Simulation summary

GGA-PBEsol run on VTiCN in R3m finished: basal-plane ρλ = 8.037 10⁻¹⁶ Ω m², ρ × λ parallel to the c axis = 13.54 10⁻¹⁶ Ω m²
mBEEF run on Be2SnGeAs4 in I-4, (001) in-plane biaxial strain of +2%, no out-of-plane cell relaxation finished: theoretical minimum direct band gap = 1.324 eV